Within HSE06, a neutral missing Fe atom (VFe) (next to 4 Fe and 4 Mn) in MnFe<sub>2</sub>Al (F-43m) (32-atom host supercell) is found to have a density of electronic states g(E) within roughly 0.4 eV on either side of the Fermi level of 0.357 states/eV per atom, an electron spin polarization in an energy window around E<sub>F</sub> of -9.18 %, a M<sub>tot</sub> per cell of 29.12 μ_B and a largest single-site spin moment (m<sub>max</sub>) of 3.818 μ_B.
LaGe (lanthanum monogermanide) (P2<sub>1</sub>/m) was studied in LDA, where its density of electronic states g(E) within roughly 0.4 eV on either side of the Fermi level equals 0.824 states/eV per atom.
Sr substituting for Ba (SrBa) in Ba<sub>2</sub>PdCuAl<sub>6</sub> (R-3m) (1 out of 8) was studied in GAM, where its density of electronic states g(E) within roughly 0.4 eV on either side of the Fermi level equals 0.318 states/eV per atom.
Al substituting for Fe (AlFe) (next to 4 Co and 4 Fe) in Fe<sub>7</sub>Co<sub>2</sub> (P-3m1) (1 out of 28) was studied in optPBE-vdW, where its density of electronic states g(E) within roughly 0.4 eV on either side of the Fermi level equals 0.727 states/eV per atom, its electron spin polarization in an energy window around E<sub>F</sub> equals -2.13 %, its M<sub>tot</sub> per cell equals 79.06 μ_B and its largest single-site spin moment (m<sub>max</sub>) equals 2.576 μ_B.
Zn substituting for Cu (ZnCu) (5-fold site) in Sr<sub>2</sub>Cu<sub>3</sub>InSn<sub>4</sub> (P-4m2) (1 out of 12) was studied in PBEsol+D3(BJ), where its density of electronic states g(E) within roughly 0.4 eV on either side of the Fermi level equals 0.316 states/eV per atom.
Ta substituting for Y (TaY) (next to 3 As, 2 Bi and 1 Se) in Y<sub>4</sub>BiAs<sub>2</sub>Se (P2/m) (1 out of 16) was studied in PBEsol, where its density of electronic states g(E) within roughly 0.4 eV on either side of the Fermi level equals 0.317 states/eV per atom.
A neutral Pt antisite on the Cu site (PtCu) in PtCuAl<sub>2</sub> (Fm-3m) (32-atom host supercell) was studied in LDA, where its density of electronic states g(E) within roughly 0.4 eV on either side of the Fermi level equals 0.224 states/eV per atom.
Within HSE06+D3(BJ), Ru2Cl5Br (Amm2) is found to have a density of electronic states g(E) within roughly 0.4 eV on either side of the Fermi level of 0.474 states/eV per atom.
Within r2SCAN, Ta<sub>5</sub>As<sub>2</sub>P<sub>3</sub> (P-6m2) is found to have a density of electronic states g(E) within roughly 0.4 eV on either side of the Fermi level of 0.159 states/eV per atom.
Within r2SCAN+D3(BJ), Hf<sub>3</sub>S<sub>4</sub>Te<sub>2</sub> (P-3m1) is found to have a density of electronic states g(E) within roughly 0.4 eV on either side of the Fermi level of 0.192 states/eV per atom.
Within TM, HfRe<sub>3</sub>S<sub>4</sub>Te<sub>4</sub> (R3m) is found to have a density of electronic states g(E) within roughly 0.4 eV on either side of the Fermi level of 0.451 states/eV per atom.
A neutral Y antisite on the Bi site (YBi) in YAuBi<sub>2</sub> (P4/mmm) (32-atom host supercell) was studied in r2SCAN+SOC, where its density of electronic states g(E) within roughly 0.4 eV on either side of the Fermi level equals 0.422 states/eV per atom.
Ag<sub>3</sub>Pd<sub>3</sub>Cd<sub>2</sub> (Fmmm) was studied in OFR2, where its density of electronic states g(E) within roughly 0.4 eV on either side of the Fermi level equals 0.257 states/eV per atom.
Sc<sub>3</sub>SnS<sub>2</sub> (C2/m) was studied in WC, where its density of electronic states g(E) within roughly 0.4 eV on either side of the Fermi level equals 0.597 states/eV per atom.
Within PBEsol, OsInO4 (P21/c) is found to have a density of electronic states g(E) within roughly 0.4 eV on either side of the Fermi level of 0.588 states/eV per atom, an electron spin polarization in an energy window around E<sub>F</sub> of -4.26 % and a largest single-site spin moment (m<sub>max</sub>) of 0.325 μ_B.
Within r2SCAN, Ru<sub>2</sub>PdNiSiGe<sub>3</sub> (Cm) is found to have a density of electronic states g(E) within roughly 0.4 eV on either side of the Fermi level of 0.329 states/eV per atom and a mixing energy relative to Ru<sub>2</sub>PdNiGe<sub>4</sub> and Ru<sub>2</sub>PdNiSi<sub>4</sub> in the Pm structure of 6.270 meV per atom.
Within HSE06, C substituting for N (CN) in hexagonal nickel nitride (1 out of 6) is found to have a density of electronic states g(E) within roughly 0.4 eV on either side of the Fermi level of 0.395 states/eV per atom.
A neutral N interstitial (N<sub>i</sub>) in ZrTi<sub>5</sub>N<sub>6</sub> (P4/mmm) (48-atom host supercell) was studied in r2SCAN+SOC, where its density of electronic states g(E) within roughly 0.4 eV on either side of the Fermi level equals 0.386 states/eV per atom.
Au substituting for Pd (AuPd) in Y<sub>3</sub>PdAg<sub>2</sub> (P4/mmm) (1 out of 4) was studied in r2SCAN, where its density of electronic states g(E) within roughly 0.4 eV on either side of the Fermi level equals 0.680 states/eV per atom.
Within GAM, Zr<sub>2</sub>Pd<sub>3</sub>PtSi<sub>4</sub> (C222) is found to have a density of electronic states g(E) within roughly 0.4 eV on either side of the Fermi level of 0.491 states/eV per atom.
Within r2SCAN, Ta substituting for Zr (TaZr) (15-fold site) in Zr<sub>5</sub>Ge<sub>3</sub> (P6<sub>3</sub>/mcm) (with 10% tantalum) is found to have a density of electronic states g(E) within roughly 0.4 eV on either side of the Fermi level of 0.554 states/eV per atom.
A neutral missing Pd atom (VPd) in Pd<sub>2</sub>ZnIn (Fm-3m) (32-atom host supercell) was studied in M06-SX, where its density of electronic states g(E) within roughly 0.4 eV on either side of the Fermi level equals 0.222 states/eV per atom.
Mg substituting for In (3-fold site) in Ba2AgIn2 (C2/m) (1 in 12) was studied in r2SCAN, where its density of electronic states g(E) within roughly 0.4 eV on either side of the Fermi level equals 0.551 states/eV per atom.
Within r2SCAN+SOC, Sn substituting for Ge (site 2 of 3) in IrGe4 (P3121) (1 in 24) is found to have a density of electronic states g(E) within roughly 0.4 eV on either side of the Fermi level of 0.210 states/eV per atom.
A neutral missing Nb atom (VNb) (next to 4 S and 2 Se) in NbMoS<sub>2</sub>Se<sub>2</sub> (Imm2) (24-atom host supercell) was studied in HSE06, where its density of electronic states g(E) within roughly 0.4 eV on either side of the Fermi level equals 0.196 states/eV per atom.
Gd substituting for Ag in Ag (Fm-3m) (1 in 27) was studied in SOGGA (remark: doubtful), where its density of electronic states g(E) within roughly 0.4 eV on either side of the Fermi level equals 0.339 states/eV per atom and its electron spin polarization in an energy window around E<sub>F</sub> equals -15.98 %.
Within LDA, Sb substituting for Pt (SbPt) in moncheite (platinum ditelluride) (1 out of 9) is found to have a density of electronic states g(E) within roughly 0.4 eV on either side of the Fermi level of 0.402 states/eV per atom.
Ag<sub>2</sub>Cu<sub>5</sub>Al<sub>5</sub> (P3m1) was studied in PBEsol+D3(BJ), where its density of electronic states g(E) within roughly 0.4 eV on either side of the Fermi level equals 0.307 states/eV per atom.
Ti<sub>2</sub>Nb<sub>2</sub>Mo<sub>5</sub> (Immm) was studied in rMS-RPBEl, where its density of electronic states g(E) within roughly 0.4 eV on either side of the Fermi level equals 0.945 states/eV per atom.
A neutral Al interstitial (Al<sub>i</sub>) in BaAuAl<sub>6</sub> (P4/mmm) (32-atom host supercell) was studied in HISS, where its density of electronic states g(E) within roughly 0.4 eV on either side of the Fermi level equals 0.220 states/eV per atom.
Within HSEsol+SOC, TaWMo<sub>2</sub>N<sub>4</sub> (C2) is found to have a density of electronic states g(E) within roughly 0.4 eV on either side of the Fermi level of 0.421 states/eV per atom.
Ge3Si2C (P3m1) was studied in LDA, where its density of electronic states g(E) within roughly 0.4 eV on either side of the Fermi level equals 0.137 states/eV per atom.